Calculated properties

## monoclinic Ba$_{5}$Nb$_{2}$O$_{11}$ in C2
r2SCAN results
B$_{0}$: 75 GPa

## hexagonal Nb$_{2}$NH in P6$_{3}$/mmc
r2SCAN results
B$_{0}$: 259 GPa

## tetragonal MoWBa$_{2}$O$_{6}$ in I4/mmm
r2SCAN+U results
B$_{0}$: 168 GPa

## D023-Ga$_{3}$Zr
PBE results
B$_{0}$: 96 GPa